According to PBEsol, tetragonal InNa2AgO2 [I4mm] has a min. optical phonon freq. at Γ (imag. as negative) of 36.74 cm⁻¹. According to rVV10, rhombohedral bismuth antimonide [R3m] has a min. optical phonon freq. at Γ (imag. as negative) of 89.78 cm⁻¹. According to r²SCAN, tetragonal InGaTe2 [I4/mcm] has a min. optical phonon freq. at Γ (imag. as negative) of -49.38 cm⁻¹. At the PET-MAD-S 1.6 (machine-learned potential) level, orthorhombic LiCaAlP2 [Pmmm] shows a min. optical phonon freq. at Γ (imag. as negative) of 61.34 cm⁻¹. At the MACE-MPA-0 (machine-learned potential) level, rhombohedral Fe4CoPd2Ni [R3m] shows a min. optical phonon freq. at Γ (imag. as negative) of 73.62 cm⁻¹. At the LDA level, AgCrTe2 [R3m] shows a min. optical phonon freq. at Γ (imag. as negative) of 65.99 cm⁻¹. At the r²SCAN level, tetragonal chalcocite (cuprous sulfide) (-0.5% uniaxial strain along [110]) shows a min. optical phonon freq. at Γ (imag. as negative) of 50.99 cm⁻¹. At the MACE-MPA-0 (machine-learned potential) level, spinel zinc indate shows a min. optical phonon freq. at Γ (imag. as negative) of 73.99 cm⁻¹.